Computed values

crystal  space group  method  m_e* [m0]
lithium bismuthate  R-3c, rhombohedral  revTPSS  0.49